Simulation summary

extra O atom at an interstitial site near the amorphous Al$_2$O$_3$/amorphous SiO$_2$ interface, z = 2.7 Å into a-Al$_2$O$_3$ (z = 0 at interface 1), bonding neighbors: q = 0, 1 Al + 1 Si, and q = -2, 3 Al by HISS (remark: one site in one model; shallow levels aren't counted; includes a wider rearrangement of the stack; the defect moves or rebonds away from this site) -> q(E$_F$ = E$_{VBM}$), a-Al$_2$O$_3$ 0.00 e, defect charge state with the Fermi level at the conduction band edge of amorphous Al$_2$O$_3$ -2 e